Simulation summary

Within GGA-PBE, L21 AlMnNi2 is found to have a total magnetic moment per atom of 1.03 μ_B/atom.

vanadium oxide (VO) in C2/m was studied in r²SCAN+U, where its calculated minimum vertical gap between the valence and conduction bands equals 2.38 eV.